{"compound": "gas-phase dissociation BCl2(hmds) → BCl(hmds) + Cl", "system": "hmds: bis(trimethylsilyl)amido", "method": "B2GP-PLYP-D3(BJ)//ωB97X-D3(BJ)", "remark": "not checked against measurements", "bond strength (BDE, 0 K) [eV]": 4.88}
{"compound": "the gas-phase dissociation MgCp(OtBu) → Mg(OtBu) + Cp", "method": "PBE0-D3(BJ)//ωB97X-D3(BJ)", "remark": "not checked against measurements", "bond strength (BDE, 0 K) [eV]": 3.40}